Compound; System; Functional; Remark; Offset of the highest occupied level from that of the polar Pca2_1 film, aligned at the anions [eV]; ΔE_C relative to the polar Pca21 film (aligned at the anions) [eV]
antipolar orthorhombic Pbca ZrO2 with a scandium cation fraction of 6.25% and a compensating oxygen-vacancy concentration of 1.56% of O sites; clamped to the polar phase's (001) plane at +2% biaxial strain, in its own lowest orientation, one quasi-random Zr30Sc2O63 cell; HSE06 on r2SCAN+rVV10 geometries; not checked against measurements; -0.10; 0.00
m-phase HfO2 with P21/c symmetry; clamped to the polar phase's (001) plane at +1% biaxial strain, in its own lowest orientation; HSE06 on r2SCAN+rVV10 geometries; not checked against measurements; -0.03; -0.40
monoclinic P21/c HfO2 with 3.12% cation-site Mg doping and 1.56% of O sites vacant for charge compensation; clamped to the polar phase's (111) plane at -2% biaxial strain, in its own lowest orientation, one quasi-random Hf31MgO63 cell; HSE06 on r2SCAN+rVV10 geometries; "not checked against measurements; the monoclinic phase is strongly distorted"; 0.00; 0.25
Hf0.5Zr0.5O2 in the orthorhombic Pbcn structure with 6.25% Ti substitution on the cation sublattice; clamped to the polar phase's (001) plane at -2% biaxial strain, in its own lowest orientation, one quasi-random Hf15Zr15Ti2O64 cell; HSE06 on r2SCAN+rVV10 geometries; not checked against measurements; -0.41; 0.14
tetragonal (P42/nmc) HfO2 with Sr on 3.12% of the cation sites and compensating vacancies on 1.56% of the O sites; clamped to the polar phase's (111) plane at -3% biaxial strain, in its own lowest orientation, one quasi-random Hf31SrO63 cell; HSE06 on r2SCAN+rVV10 geometries; "not checked against measurements; the tetragonal cell is distorted, and is tetragonal only on average"; 0.04; 0.33
antipolar orthorhombic Pbca Hf0.5Zr0.5O2 with a magnesium cation fraction of 3.12% and a compensating oxygen-vacancy concentration of 1.56% of O sites; clamped to the polar phase's (111) plane at 0% biaxial strain, in its own lowest orientation, one quasi-random Zr16Hf15MgO63 cell; HSE06 on r2SCAN+rVV10 geometries; not checked against measurements; -0.11; 0.06
polar Pca2₁ phase of ZrO2 with 3.12 cat.% Mg and compensating vacancies on 1.56% of O sites; clamped to the polar phase's (001) plane at 0% biaxial strain, in its own lowest orientation, one quasi-random Zr31MgO63 cell; HSE06 on r2SCAN+rVV10 geometries; not checked against measurements; 0.00; 0.00
HfO2 in the antipolar Pbca structure with a cation-site Ce doping level of 6.25%; clamped to the polar phase's (001) plane at -1% biaxial strain, in its own lowest orientation, one quasi-random Hf30Ce2O64 cell; HSE06 on r2SCAN+rVV10 geometries; not checked against measurements; -0.13; 0.00
P42/nmc tetragonal HfO2 containing 6.25% titanium on the metal sites; clamped to the polar phase's (111) plane at +1% biaxial strain, in its own lowest orientation, one quasi-random Hf30Ti2O64 cell; HSE06 on r2SCAN+rVV10 geometries; "not checked against measurements; the tetragonal cell is distorted, and is tetragonal only on average"; -0.14; 0.30
monoclinic (P21/c) ZrO2 with Ge on 6.25% of the cation sites; clamped to the polar phase's (001) plane at -1% biaxial strain, in its own lowest orientation, one quasi-random Zr30Ge2O64 cell; HSE06 on r2SCAN+rVV10 geometries; not checked against measurements; 0.06; -0.37
tetragonal (P42/nmc) HfO2 with Ba on 3.12% of the cation sites and compensating vacancies on 1.56% of the O sites; clamped to the polar phase's (111) plane at +3% biaxial strain, in its own lowest orientation, one quasi-random Hf31BaO63 cell; HSE06 on r2SCAN+rVV10 geometries; "not checked against measurements; the tetragonal cell is distorted, and is tetragonal only on average"; 0.00; 0.18
Hf0.5Zr0.5O2 in the antipolar Pbca structure with a cation-site Ce doping level of 6.25%; clamped to the polar phase's (111) plane at 0% biaxial strain, in its own lowest orientation, one quasi-random Hf15Zr15Ce2O64 cell; HSE06 on r2SCAN+rVV10 geometries; not checked against measurements; -0.11; 0.02